DFT results

Crystal	Symmetry	Method	Bulk elastic modulus [GPa]
Y3Se2S2	C2/m	r2SCAN+rVV10	60